{"compound": "clean Cu(100)", "system": "surface Cu atom (bonded to 8 Cu, and to Cl of the adsorbate; 0.1 Å above the adsorbate-free surface's top heavy atom) beside intact adsorbed MoO2Cl2, coverage = 0.99/nm2", "method": "r2SCAN+rVV10", "remark": "at best metastable, as a reacted form is lower", "d_min(Cu–Cu) [Å]": 2.47, "max. Cu-Cu bond distance [Å]": 2.59, "surface–adsorbate Cu–Cl bond length [Å]": 2.33}